First-principles data

At the the study of adsorption in HSE06+D4 (starting from r²SCAN's structures) level, the wurtzite BAs(10-10) surface (P63mc) (slab: large) shows a CO adsorption energy (HSE06+D4) of -1.39 eV. At the DFT (r2SCAN) level, Co3Si (Cmcm) shows a mass density of 8.11 g/cm^3, an energy relative to the most stable decomposition products of 11 meV atom⁻¹, a cohesive energy of 4.94 eV/atom and a D(EF) of 0.47 per eV per atom. According to DFT (r2SCAN), SrLaFeMoO6 (P21/c) has a ΔEf of -2.70 eV/atom. At the hybrid DFT (HSE06) level, Cd14SiTe16 (I-42m) shows a theoretical E_gap of 1.31 eV. According to hybrid DFT (HSE06), NbF4 (I4/mmm) has a theoretical smallest direct gap of 2.65 eV and a theoretical band gap including spin-orbit coupling of 2.43 eV. At the r²SCAN+rVV10 level, GeSi3 (I-42d) shows a ΔEf of 0.01 eV/atom. At the r²SCAN+rVV10 level, La4ThAu2Bi (I4/mcm) shows a compression modulus of 59 GPa. At the r²SCANh level, Ti2TaP6TeO24 (R3) shows an average volume per atom of 13.6 Å^3/atom. According to r²SCAN+rVV10, InAlSe2 (C2/c) has an average volume per atom of 27.8 Å^3/atom. According to DFT (r2SCAN), NaZr27Bi18N18 (P3m1) has an average volume per atom of 20.4 Å^3/atom. At the DFT (r2SCAN) level, the HfCr2(2 1 0) surface (Fd-3m) shows a surface energy γ of 2.31 J/m^2. At the r²SCAN+rVV10 level, the PtSnI6(11-26) surface (R-3) shows a surface energy γ of 0.27 J/m^2. According to r²SCAN+rVV10, half-Heusler TiCoSb has a compression modulus of 159 GPa. According to hybrid DFT (HSE06), Re2O7 (P21/c) has a theoretical smallest direct gap of 4.30 eV. According to DFT (r2SCAN), Ti2Cu2O (P-3m1) has a net magnetization of 0.00 μ_B/atom. According to r²SCAN+rVV10, hexagonal Nd(OH)3 has a mass density of 4.92 g/cm^3 and an energy relative to the most stable decomposition products of -65 meV atom⁻¹. As measured, it has a density of 4.95 g/cm³. According to DFT (r2SCAN), LuNi3Cu2 (R3m) has an average volume per atom of 12.9 Å^3/atom. At the r²SCAN+rVV10 level, WReON3H2 (Pm) shows a net magnetization of 0.00 μ_B/atom. According to r²SCANh, Ca16Ti15TeO48 (P1) has a theoretical E_gap of 1.81 eV. At the r²SCAN+rVV10 level, Sc7Te10 (P21/m) shows an average volume per atom of 29.3 Å^3/atom. At the hybrid DFT (HSE06) level, Cs2Cd2AsBr3 (P-4m2) shows a theoretical E_gap of 1.82 eV. According to DFT (r2SCAN), the (100) surface of Pd5B2 (C2/c) (remark: on (100), C next to Pd, O to B) has an activation barrier Ea for CO2(ads) dissociation calculated with the r2SCAN functional of 0.15 eV. At the r²SCAN+rVV10 level, TaSe3 (P21/m) shows a mass density of 8.14 g/cm^3, an energy relative to the most stable decomposition products of 40 meV atom⁻¹, a cohesive energy of 4.83 eV/atom and a D(EF) of 0.24 per eV per atom. At the r²SCAN+rVV10 level, SrNiCu (P-3m1) shows a shear modulus G of 7 GPa and an elastic modulus of 19 GPa.